First-principles data

At the rev-vdW-DF2 level, CH3C(N)NC(CH2)CHO adsorbed on Cu(111) shows a smallest bond length between C of the adsorbate and Cu of the surface of 2.08 angstrom, a smallest bond length between O of the adsorbate and Cu of the surface of 2.12 angstrom, a smallest bond length between N of the adsorbate and Cu of the surface of 1.93 angstrom, a longest C–C bond in the adsorbed species of 1.50 angstrom, an internal C-O bond length of the adsorbate of 1.33 angstrom and a longest C–N bond in the adsorbed species of 1.36 angstrom.